DFT results

Formula; Symmetry; Case; Theory; Remark; Result
Ti2RuNi2Al5; P4/mmm; -; MACE-MPA-0 (machine-learned potential); -; incompressibility 146 GPa
FeMoO4Cl; P4/nmm, no. 129; 2D sheet, 1L nanosheet; optB88-vdW; not the ground state; ionization potential 7.73 eV
TaNi3Pd3Al; Fmm2, no. 42; -; r²SCAN; -; mean interatomic distance between nickel and its 12 nearest neighbouring atoms 2.654 Å
TiCoNi2Al2; Cmmm; (010) surface, 6.2 Å film; HSE; doubtful: it includes the strain energy of another functional's geometry; E_surf 1.56 J m⁻²
In3Al2BAs6; Cm, no. 8; -; PET-OMAD-S (machine-learned potential); -; "GH 31.50 GPa; Young's modulus E in the Hill approximation 81.16 GPa; maximum zone-centre vibrational frequency of the computational cell 554.9 1/cm; Poisson's ratio (Hill) 0.288; Vickers hardness predicted by an empirical model 4.756 GPa; polycrystalline P-wave velocity 4.594 km/s"
Ca3SiO4Br2; P-1, no. 2; -; r²SCAN; -; E_form -3.07 eV atom⁻¹
PbZnSe2; P6_3mc, no. 186; -; rev-vdW-DF2; -; "a 4.070 Å; unit-cell parameter c 15.28 Å; volumetric mass density 6.523 g/cm^3; ⟨dNN⟩ 2.588 Å; mean interlayer distance 7.638 Å"
Pb5SSe2Te2; Fmm2; -; LDA; -; "computed maximum bandgap in the neighbourhood of the Fermi energy 0.381 eV; computed gap between the highest occupied and lowest unoccupied levels 0.381 eV"
Bi2Te3-type In2Te3; R-3m; Hg substituting for In, 1 in 14; TM; -; near-Fermi-level density of states (DOS, window half-width ≈ 0.4 eV) 0.394 states/eV per atom
Ta6W5Mo; Immm; (010) surface, 13.6 Å film; HISS; -; computed bandgap energy 0.00 eV
tetragonal double perovskite Cs2AgAuCl6; -; -; GGA-PBEsol; -; "harmonic average of the effective mass of holes over crystal directions 0.292 m₀; GH 9.31 GPa; Young's modulus E in the Hill approximation 24.02 GPa; elastic modulus C11 37.18 GPa; elastic modulus C12 20.61 GPa; elastic modulus C13 6.80 GPa"
ZnWO4; P2/c, no. 13; Ru_{Zn}, 1 of 4 replaced; r²SCAN0; doubtful; computed maximum bandgap in the neighbourhood of the Fermi energy 2.973 eV
Cd6S4SeTe; R3, no. 146; Al_{Cd} (next to 3 S and 1 Se), 1 of 12 replaced; rMS-RPBEl; -; energy of substitution 0.35 eV
MnFe3PtNi3; Cm; -; HSE; not the ground state; "near-Fermi-level density of states (DOS, window half-width ≈ 0.4 eV) 0.360 states/eV per atom; spin polarization near the Fermi level -45.64 %; largest local magnetic moment (spin contribution) 3.868 μB"
CaF2-type NiSi2; -; Cd_{Si}, 1 of 32 replaced; r²SCAN; -; "a 5.403 Å; mean dopant–neighbour distance over the 4 closest atoms 2.513 Å; volumetric strain based on volume per atom 1.293 %"
Zr6VNiO2; Amm2, no. 38; -; r²SCAN; -; "near-Fermi-level density of states (DOS, window half-width ≈ 0.4 eV) 0.662 states/eV per atom; spin polarization near the Fermi level -13.93 %; largest local magnetic moment (spin contribution) 1.698 μB; enthalpy of mixing ΔH_mix from the Cmcm end members Zr3NiO and Zr3VO 8.346 meV/atom"